First-principles data

With B2GP-PLYP-D3(BJ)//ωB97X-D3(BJ), we obtain for the HfHCl⁻ + H dissociation channel of electron attachment to an isolated HfH2Cl molecule (remark: not checked against measurements) a minimum energy thermochemically required for the reaction at 0 K of 2.12 eV. With scalar-relativistic r2SCAN, we obtain for the rubidium–hafnium neutral-atom pair in isolation (lowest unrestricted SCF solution located) a difference between the numbers of majority- and minority-spin electrons at 1.4 Å of 3, a difference between the numbers of majority- and minority-spin electrons at 1.5 Å of 3, a difference between the numbers of majority- and minority-spin electrons at 1.6 Å of 3, a difference between the numbers of majority- and minority-spin electrons at 1.8 Å of 3, a difference between the numbers of majority- and minority-spin electrons at 2 Å of 3 and a difference between the numbers of majority- and minority-spin electrons at 2.2 Å of 3. With ωB97X-D3(BJ), we obtain for gaseous HfMeCl2⁻ (singlet, anion of: dichloro(methyl)hafnium) a R_Hf–C of 2.228 Å, a Hf(center)–Cl(ligand) distance of 2.403 Å, a θ_min(C–Hf–Cl) of 108 degrees, a largest ∠C–Hf–Cl of 117 degrees and a Cl–Hf–Cl valence angle of 135 degrees. With ωB97M-V//ωB97X-D3(BJ), we obtain for the CO⁺ + NH⁻ channel in the electron-impact ion-pair dissociation of gas-phase HNCO (parent molecule: isocyanic acid) (remark: not checked against measurements) a minimum energy thermochemically required for the reaction at 0 K of 17.65 eV. With PBE0-D3(BJ)//ωB97X-D3(BJ), we obtain for the gas-phase ion-pair formation e⁻ + In(O2CH)2 → In(O2CH)⁺ + O2CH⁻ + e⁻ (remark: not checked against measurements) a minimum energy thermochemically required for the reaction at 0 K of 7.74 eV. With PBE0-D3(BJ)//ωB97X-D3(BJ), we obtain for the gas-phase dissociative ionization e⁻ + TaMeCl3 → TaCl3⁺ + CH3 + 2 e⁻ (remark: not checked against measurements) a minimum energy thermochemically required for the reaction at 0 K of 10.39 eV. With rev-vdW-DF2//r2SCAN+rVV10, we obtain for the reaction O-H* + HfCl4 → O-HfCl3* + HCl at a full inhibitor layer of acetylacetone (enol) (bound by Hacac + OH* → C5H7O2* + H2O; 3.3 per nm²) on amorphous HfO2 surface bearing 6.7 OH groups per nm² (cell footprint 1.19 nm²) (remark: not checked against measurements; one patch of a glass that a learned potential made) a final-state energy with products adsorbed, relative to reactants at infinite separation of -0.21 eV and an overall reaction energy, separated reactants to separated products of 0.25 eV. With LDA on r2SCAN+rVV10 geometries, we obtain for substitutional Hf_Ti at the 180° domain boundary on (100) in tetragonal BaTiO3 (biaxially clamped to SrTiO3 along a and b, defect charge state 0, located at (0.5, 0.5, 0.5) of the paraelectric parent cell, periodic wall area 65 Å² per defect, wall moved without bending) (remark: not checked against measurements; may not be converged with the cell's length) an E_a for the wall step through the defect, easier direction of 0.198 eV, an energy barrier for the domain wall to step through the defect in the harder direction of 0.198 eV, an overall barrier to wall passage through the defect, lower-barrier direction of 0.375 eV, an overall activation energy for the domain wall to cross the defect, harder direction of 0.375 eV and an intrinsic domain-wall motion barrier (no defect) for the same wall area of 0.350 eV. Calculations on RhF on I-precovered Rh(111) (4.0 I/nm²) (1.01 nm² of surface per periodic cell) with rev-vdW-DF2 (remark: this method missed its lab check on clean surfaces) yield a formation energy (reference species: Rh(s), HF(g), H2(g)) of 1.11 eV and an adsorption energy difference from the bare surface (positive if weaker) of 0.08 eV. With r2SCAN ΔSCF on r2SCAN+rVV10 geometries, we obtain for an I atom (bonded to Ti; one of 4 alike) of intact adsorbed TiI4 on low-cristobalite SiO2 (101) facet terminated by single silanols at 4.9/nm² (0.61 nm⁻² coverage) (remark: its lab check passed, but had no case like this) an I 3d5/2 core-electron binding energy (CEBE) from the adsorbate-free substrate's vacuum level on a scale anchored to one measured line of 625.12 eV. With rev-vdW-DF2, we obtain for the dissociation of adsorbed Al(N(CH3)3) into Al* and N(CH3)3* on Ru(0001) (remark: this method missed its lab check) an activation energy (E_a) relative to the adsorbed reactant state of 1.13 eV. With r2SCAN with HSE06 band edges, we obtain for the C_Zr defect in polar orthorhombic ZrO2 (dopant-favourable growth limit, (Δμ_C, Δμ_Zr) = (-1.89, -8.99) eV with respect to the elements) (remark: not checked against measurements) a formation energy in the +4 charge state with the Fermi level at the valence band maximum of -1.08 eV, a formation energy in the +3 charge state with the Fermi level at the valence band maximum of -0.43 eV, a formation energy in the +2 charge state with the Fermi level at the valence band maximum of 0.33 eV, a formation energy in the 0 charge state with the Fermi level at the valence band maximum of 1.99 eV, a formation energy in the -1 charge state with the Fermi level at the valence band maximum of 6.67 eV and a formation energy in the -2 charge state with the Fermi level at the valence band maximum of 10.13 eV.